Computed values

Q: What does a mean-field microkinetic model on optB88-vdW//rev-vdW-DF2 (worse than guessing on published processes) give for Mo thermal ALD on Mo(321) with MoCl₅ as the precursor and CH₃OH as the co-reactant (doses: 10 Pa for 2 s then 100 Pa for 10 s, with 5 s purges) (remark: this model missed its lab check; every site acts as a step edge in the model; no growth of Mo, with solid MoCl2 favoured; that may be false, as this functional puts deposition too far uphill)?
A: The net areal density of Mo atoms added per cycle at 100 °C is 0.00 atoms/nm², the net areal density of Mo atoms added per cycle at 200 °C is 0.00 atoms/nm² and the net areal density of Mo atoms added per cycle at 300 °C is 0.00 atoms/nm².

Task: estimate the a mean-field microkinetic model on r²SCAN+rVV10//rev-vdW-DF2 (worse than guessing on published processes) result for thermal ALD of Mo3Si on Si-terminated Mo3Si(110) from Mo(N(CH3)2)4, then SiH2Cl2 (doses: 10 Pa for 2 s then 100 Pa for 10 s, with 5 s purges) (remark: this model missed its lab check; growth from the precursor alone may be false; the model has no sink for the precursor's carbon, so any that stays limits growth; some by-products' volatility is assumed; saturation is unsure, as dense layers rebuild the surface; no growth of Mo3Si, with solid C favoured; that may be false, as this functional puts deposition too far uphill; the precursor alone deposits more if its residues can form a compound).
Answer: net areal density of Mo atoms added per cycle at 200 °C 0.055 atoms/nm² and net areal density of Si atoms added per cycle at 200 °C 0.11 atoms/nm²